DFT results

The (10-11) surface of lonsdaleite (C) [P6_3/mmc] (4.8 Å film, hydrogen-capped) was studied in PBE0@PBE, where its electron affinity equals 0.4 eV.